Calculations on ordered SrCaMgAs₁.₅P₀.₅ in Cm with PET-OMat-S+D3(BJ) (machine-learned potential) yield a polycrystalline shear wave velocity of 2.980 km s⁻¹ and a θD^el of 335.0 K.

With PET-OMAD-S (machine-learned potential), we obtain for ordered ZrSiSe₀.₇₅S₀.₂₅ in I4mm a polycrystalline shear wave velocity of 3.549 km s⁻¹ and a θD^el of 449.8 K.

With GGA-PBEsol, we obtain for Ta2PtPd in Cmmm a polycrystalline shear wave velocity of 2.484 km s⁻¹ and a θD^el of 329.5 K.

Calculations on ordered CuIn₀.₅Ga₀.₅Se₁.₅S₀.₅ in Cm with PET-OMat-S (machine-learned potential) yield a polycrystalline shear wave velocity of 2.184 km s⁻¹ and a θD^el of 256.0 K.